{"formula": "ZrSi₂O₆", "sg": "C2/c, no. 15", "xc": "DFT (r2SCAN)", "calculated band gap [eV]": 5.57}
{"formula": "In₃Se₄", "sg": "P-43m, no. 215", "xc": "r2SCAN+rVV10", "shear elastic modulus [GPa]": 3, "modulus of elasticity [GPa]": 9}
{"formula": "InAl2P3", "sg": "Cc", "xc": "r2SCAN+rVV10", "B_0 [GPa]": 84}
{"formula": "Ca₂In₂S₅", "sg": "P-3m1, no. 164", "xc": "hybrid DFT (HSE06)", "calculated direct band gap [eV]": 1.67}